Simulation summary

monoclinic zirconia [#14], gold at the zirconium position (AuZr), charge -2, spin 1/2, about C1 symmetry, nucleus: Zr with 7 O at 2.00 to 2.28 Å, 3.67 Å from the atom with the most spin; r2SCAN on HSE06 geometries (remark: hardly checked against measurements for such a metal; the isotropic part is numerically unsure by about 3 MHz; the isotropic part lacks core polarization; in a test radical the isotropic part was over 25% off the all-electron value); isotropic ⁹¹Zr hyperfine coupling a -5.98 MHz